Computed values

a shorted capacitor of tetragonal (P42/nmc) ZrO2 (100) between Rh(110) electrodes (8 cation planes thick, clamped to the polar phase's lattice, pseudocubic indices, fourfold axis in the plane along the polar phase's long axis, fcc Rh strained to fit the film, abrupt single-domain model) was studied in r2SCAN+rVV10 (remark: not checked against measurements), where its ΔE vs. the same capacitor with a polar film equals 48 meV per formula unit and its interfacial and field component of the energy relative to the capacitor with a polar film equals 0.14 J/m2.

Within PBEsol on r2SCAN+rVV10 geometries, a shorted MIM capacitor with a monoclinic (P21/c) ZrO2(001) dielectric and Pt(110) electrodes (8 cation planes thick, clamped to the polar phase's lattice, twofold axis a along the polar phase's long axis, fcc Pt strained to fit the film, abrupt single-domain model) (remark: not checked against measurements; the electrode is strained by up to 5.3%; an electrode reconstructed; an electrode reconstructed in the reference capacitor) is found to have a ΔE vs. the same capacitor with a polar film of -31 meV per formula unit and an interfacial and field component of the energy relative to the capacitor with a polar film of 0.14 J/m2.